Simulation summary

crystal, symmetry, case, theory, remark, specific surface energy [J/m²], experiment
PtAu₃, C2/m, "(0 1 0) facet, film 4.3 angstroms in thickness", RPBE, doubtful: it includes the strain energy of another functional's geometry, 1.19, -
Si-II, -, "(0 0 1) facet, film 5.3 angstroms in thickness", LDA, -, 0.93, Si (Fd-3m): surface energy 1.23 J/m² ({111} implied)
ilmenite NiTiO3, R-3, "(0001) surface, 4.5 Å film", rigid-ion Morse (force field), -, 2.41, -
MgCu2SnSe4, C2/m, "(100) surface, 19.0 Å film", PBE, -, 0.22, -
Hf5NbC6, C2/m, "(010) surface, 4.9 Å film", PET-MAD-S 1.6 (machine-learned potential), -, 3.89, -
InTe, I4/mcm, "(101) surface, 10.8 Å film", revTPSS, doubtful: it includes the strain energy of another functional's geometry, 0.39, -
Y₄SeSTe₄, Imm2, "(1 0 0) facet, film 8.9 angstroms in thickness", r2SCAN, doubtful: it includes the strain energy of another functional's geometry, 0.66, -
Lu₂Pd₂In, P4/mbm, "(1 0 0) facet, film 3.8 angstroms in thickness", LDA (VWN), doubtful: it includes the strain energy of another functional's geometry, 1.56, -
TaTiSi₄, F222, "(1 1 0) facet, film 4.1 angstroms in thickness", PBE, doubtful: it includes the strain energy of another functional's geometry, 1.97, -
ordered In₀.₂Al₀.₈Sb, R3m, "(11-20) facet, film 4.4 angstroms in thickness", PBEsol, -, 0.49, -
rock-salt BaO, Fm-3m, "(001) surface, 11.2 Å film", rigid-ion Morse (force field), -, 0.58, -
HgZnSeTe, P3m1, "(11-20) facet, film 6.5 angstroms in thickness", LAK, doubtful: it includes the strain energy of another functional's geometry, 0.22, -
full-Heusler TiFe₂Sn, -, "(1 1 0) facet, film 8.4 angstroms in thickness", PBEsol, doubtful, 2.32, -
InGaAlN₃, P3m1, "(11-20) facet, film 4.9 angstroms in thickness", PET-OMat-S (machine-learned potential), -, 1.56, -
FePt₂Ni, P4/mmm, "(1 1 0) facet, film 7.7 angstroms in thickness", LDA, doubtful: it includes the strain energy of another functional's geometry, 2.86, -
ordered Ta₀.₅Nb₀.₅Ru, P4/mmm, "(1 1 0) facet, film 6.4 angstroms in thickness", PET-MAD-S 1.6 (machine-learned potential), -, 2.69, -
ordered Sr₀.₂₅Ca₀.₇₅O, C2/m, "(0 1 0) facet, film 3.4 angstroms in thickness", PBEsol, -, 1.13, -
Ru2CuAl, Pmn21, "(100) surface, 6.5 Å film", PBE, doubtful: it includes the strain energy of another functional's geometry, 1.57, -
ordered Mg₀.₂Zn₀.₈S, R3m, "(11-20) facet, film 3.8 angstroms in thickness", LDA, -, 0.53, -
Co₂CSe, Pmn2₁, "(1 0 0) facet, film 5.6 angstroms in thickness", PBE, -, 0.80, -
ε-Ag₃Sn, -, "(1 0 0) facet, film 9.6 angstroms in thickness", r²SCAN+rVV10, doubtful: it includes the strain energy of another functional's geometry, 0.91, -
PbSbAsO₆, P312, "(11-20) facet, film 5.2 angstroms in thickness", r2SCAN, doubtful: it includes the strain energy of another functional's geometry, 0.73, -
Ba₂Si, Fm-3m, "(1 1 1) facet, film 4.6 angstroms in thickness", r2SCAN, -, 0.34, -
C40 TaSi2, P6422, "(0001) surface, 13.1 Å film", SevenNet-l3i5 (machine-learned potential), -, 1.70, -